With PBE, we obtain for Hf substituting for Ta in Al2TaNbO8 [Pnc2] (1 in 4) (remark: doubtful) a total magnetic moment per cell of 0.246 μB and a largest single-site spin moment (m_max) of 0.040 μB.